Q: What does r²SCAN give for HfSnO₄ in P2/c?
A: The magnetic moment is 0.00 Bohr magnetons per atom.

Task: estimate the GGA-PBEsol result for Hf₃Sn in P6₃/mmc.
Answer: magnetic moment 0.00 Bohr magnetons per atom

Q: What does GGA-PBEsol give for Y5Se2S5 in C2/m?
A: The magnetic moment is 0.00 Bohr magnetons per atom.

Q: What does r²SCAN give for La23RuO26(O2)11 in Pm (remark: the magnetic order is undecided)?
A: The magnetic moment is 0.04 Bohr magnetons per atom.

Q: What does r2SCANh give for GaTaO₄ in I4₁md?
A: The magnetic moment is 0.00 Bohr magnetons per atom.

Q: What does r²SCAN give for CaC₄ in Cmcm?
A: The magnetic moment is 0.00 Bohr magnetons per atom.

Task: estimate the r²SCAN result for Ca2Pd7ZnP3 in I-4m2.
Answer: magnetic moment 0.00 Bohr magnetons per atom

Q: What does HSE give for Lu₆Ge₄O₁₇ in P2/c?
A: The magnetic moment is 0.00 Bohr magnetons per atom.